DFT-HSE06 gives nitrogen substituting for oxygen near the interface of amorphous Al₂O₃ on amorphous InGaZnO₄ (0.4 Å into the amorphous Al2O3 from interface 2, at a site bonded to 2 Al + 2 In) (remark: one site in one model; a metastable level; includes a wider rearrangement of the stack; this method missed its lab check; includes rebonding) a vertical level above valence band of amorphous InGaZnO4 (charge +1 to +2) of 0.23 eV, a relaxation energy after the vertical transition (charge +1 to +2) of 1.90 eV and a mass-weighted displacement ΔQ between the charge states (+2/+1) of 19.6 amu^½ Å.
DFT-HSE06 predicts that interstitial In near the interface of a-SiO₂ on a-InGaZnO₄ (interface model 2) (3.7 Å into the amorphous SiO2 from interface 2, bonded to 4 O at charge +3, bonded to 1 O at charge +1) (remark: one site in one model; one charge is only metastable; includes a wider rearrangement of the stack; not converged with the cell's size; an unsure charge correction; this method missed its lab check; includes rebonding) has a vertical level above valence band of amorphous InGaZnO4 (charge +2 to +3) of 0.22 eV, a relaxation energy after the vertical transition (charge +2 to +3) of 2.98 eV and a mass-weighted displacement ΔQ between the charge states (+3/+2) of 21.2 amu^½ Å.